First-principles data

Formula	Case	Theory	Remark	Result
α-cristobalite SiO2(101) slab with single (Q3) silanols at a coverage of 4.9 nm⁻²	C atom (in C4H11O3Si; bonded to 3 H and C; one of 2 alike) of the adsorbed product of the step O-Si(OEt)3* + H2O → O-Si(OH)(OEt)2* + EtOH (earlier: Si(OEt)4 binds at O-H and loses OEt as EtOH), coverage 0.61 per nm²	HSE06 ΔSCF on r2SCAN+rVV10 geometries	its lab check passed, but had no case like this; the product may have lower forms	C 1s core ionization energy (relative to the vacuum level of the surface with no adsorbate, calibrated using one experimental peak) 290.23 eV
Ru(0001) with a quarter monolayer of atomic oxygen adsorbed at hcp hollows in a (2×2) arrangement	C atom (bonded to H and 2 C) of intact adsorbed hexafluoroacetylacetone (enol), coverage 0.99 per nm²	PBEsol ΔSCF on r2SCAN+rVV10 geometries	its lab check passed, but had no case like this	C 1s BE (vs. EF, one-point calibration to experiment) 284.21 eV